When Sr4Bi6O19 in I23 is calculated with r2SCAN meta-GGA (remark: signs depend on the cell's orientation), the clamped-ion electro-optic coefficient r41 is -0.06 pm/V.
We ran r2SCAN+U on Bi2NiAlO6 in R3 (at 300 K) and found that its frequency at which the normalised accumulated lattice thermal conductivity reaches 50% is 48 cm^-1 and its frequency at which the normalised accumulated lattice thermal conductivity reaches 90% is 112 cm^-1.
When n-type carriers in CuC2NH2Br in P-1 is calculated with r2SCAN+SOC (remark: The undoped crystal's own electrons and holes change the coefficient by 10 μV/K or more up to 10¹⁹ per cm³ at 900 K, and the second set's often at heavier doping and lower temperature too. Those values hang on the gap, and on giving electrons and holes the same relaxation time. r2SCAN usually makes a gap too narrow. HSE06 gives these bands a gap of 2.04 eV), the Seebeck coefficient α for a doping density of 1e+18/cm³ at 600 K is -733 μV/K, the Seebeck coefficient α for a doping density of 1e+19/cm³ at 600 K is -539 μV/K, the Seebeck coefficient α for a doping density of 1e+20/cm³ at 600 K is -341 μV/K and the Seebeck coefficient α for a doping density of 1e+21/cm³ at 600 K is -141 μV/K.
When BGO (BGO) is calculated with r2SCAN meta-GGA (remark: signs depend on the cell's orientation), the electro-optical coefficient r41 is -0.94 pm/V.